DFT (r2SCAN) run on InO4V2 in I4_1/amd finished: enthalpy of formation = -2.26 eV/atom
DFT (r2SCAN) run on CePd3S4 in Pm-3n (remark: the magnetic order is undecided) finished: largest atom-resolved magnetic moment = 0.86 Bohr magnetons, saturation magnetization = 0.00 T, magnitude of the spin polarization at the Fermi level = 0.00 %, ferromagnetic stabilization energy relative to the lowest competing magnetic order = -1 meV per magnetic atom
r²SCAN+U run on scheelite-type yttrium vanadate finished: enthalpy of formation = -3.20 eV/atom
DFT (r2SCAN) run on (0001) Gd2H2KSe2 surface in P6_3/mmc, alternative slab cut finished: γ_surf = 0.86 J m-2
r²SCAN+rVV10 run on W4SiTe8 in F-43m, neutral Te vacancy finished: change in net magnetic moment per vacancy = 0.00 Bohr magnetons
hybrid DFT (HSE06) run on Cu12Ge5Se24Zn6Zr in C2 finished: theoretical density = 5.43 g/cm3, energy relative to the most stable decomposition products = 26 meV per atom
DFT (r2SCAN) run on (10-17) Co3MnTi2 surface in R-3m finished: WF = 4.03 eV
G0W0 from r²SCAN (with r²SCAN's spin-orbit coupling added) run on BiO2Rb in C2/c finished: calculated Eg^dir (G0W0+SOC) = 3.74 eV, calculated ΔEg (direct minus fundamental, SOC-corrected G0W0) = 0.00 eV